compound; symmetry; theory; shear modulus G [GPa]; Young's modulus of elasticity [GPa]; negative ratio of transverse to axial strain; crystal density [g/cm³]; K [GPa]; universal elastic anisotropy index
La4Sb2AsN2; C2/m; r2SCAN+rVV10; 23.2; 58.7; 0.26; 5.53; 38.9; 1.1